Calculated properties

In-Ga-Zn oxide (amorphous, 3:1:1 metal atomic ratio), O atom (neighbours Ga at 1.82 Å (which has 4 O), Zn at 1.94 Å (4 O), In at 2.13 Å (5 O); 2.5 Å from the defect) at interstitial H (charge -1; as H on metal; nearest metals Zn at 1.7 Å, In at 1.9 Å, Zn at 2.5 Å, Ga at 3.0 Å and In at 3.1 Å)
functional: LAK on r2SCAN geometries
remark: such values missed their lab check; a learned potential made the glass; usually not the lowest form at this charge
electric quadrupole coupling constant C_Q of the O-17 nucleus: 4.68 MHz
asymmetry parameter of the nuclear quadrupole interaction: 0.15